{"formula": "tetragonal CrB", "sg": "I41/amd", "xc": "r2SCAN", "remark": "the magnetic order is undecided", "magnetic moment per atom [Bohr magnetons per atom]": 0.0}
{"formula": "Zn3Ba2Si", "sg": "Fmmm", "xc": "r2SCAN", "magnetic moment per atom [Bohr magnetons per atom]": 0.0}
{"formula": "Ca2Pt4Zn3", "sg": "Cmce", "xc": "r2SCAN", "magnetic moment per atom [Bohr magnetons per atom]": 0.0}
{"formula": "VHf15Zn16O48", "sg": "P1", "xc": "r2SCAN", "remark": "the magnetic order is undecided", "magnetic moment per atom [Bohr magnetons per atom]": 0.0}
{"formula": "ZnFe14Ge", "sg": "Cmmm", "xc": "r2SCAN", "magnetic moment per atom [Bohr magnetons per atom]": 2.3}
{"formula": "MgAg2GeTe4", "sg": "I-4", "xc": "r²SCAN+rVV10", "magnetic moment per atom [Bohr magnetons per atom]": 0.0}
{"formula": "SnCdNa2Se4", "sg": "I-42m", "xc": "r²SCAN+rVV10", "magnetic moment per atom [Bohr magnetons per atom]": 0.0}
{"formula": "Rh5Ti2Sc2Ca", "sg": "P4/mmm", "xc": "r2SCAN", "magnetic moment per atom [Bohr magnetons per atom]": 0.0}
{"formula": "ZrSc4Y", "sg": "Amm2", "xc": "r2SCAN", "remark": "the magnetic order is undecided", "magnetic moment per atom [Bohr magnetons per atom]": 0.0}
{"formula": "AgNd2Se", "sg": "R-3m", "xc": "r²SCAN+rVV10", "remark": "4f moments left out", "magnetic moment per atom [Bohr magnetons per atom]": 0.0}
{"formula": "Ba3O2Br", "sg": "P-3m1", "xc": "r2SCAN", "magnetic moment per atom [Bohr magnetons per atom]": 0.0}
{"formula": "NbLa12Sb3O28", "sg": "C2/m", "xc": "r²SCANh", "magnetic moment per atom [Bohr magnetons per atom]": 0.0}
{"formula": "Sn4Sr3BaO12", "sg": "Pm", "xc": "r2SCAN", "magnetic moment per atom [Bohr magnetons per atom]": 0.0}
{"formula": "Ag3Pd4", "sg": "Immm", "xc": "r2SCAN", "magnetic moment per atom [Bohr magnetons per atom]": 0.0}
{"formula": "CrFeLi2O4", "sg": "C2/m", "xc": "r²SCAN+U", "remark": "the magnetic order is undecided", "magnetic moment per atom [Bohr magnetons per atom]": 0.2}
{"formula": "GaYN2", "sg": "Pna21", "xc": "r2SCAN", "magnetic moment per atom [Bohr magnetons per atom]": 0.0}